Computed values

transition-state theory on r²SCAN+rVV10 (no better than guessing on published processes) run on bare W(110) surface relative to amorphous SiO₂ with 4.1 OH nm⁻², initial uptake of Hf(NO3)4 with no inhibitor, partial pressure of the precursor: 10 Pa (remark: this method missed its lab check on sticking probabilities; first steps on ideal surfaces, not a film's selectivity; one patch of a glass that a learned potential made; the slab has a lower form; this approach missed its lab check on selectivity; uptake on W(110) may be too high) finished: log10 uptake rate on W(110) minus log10 uptake rate on SiO₂ at 250 °C = 2.6, log10 uptake rate on W(110) minus log10 uptake rate on SiO₂ at 350 °C = 3.2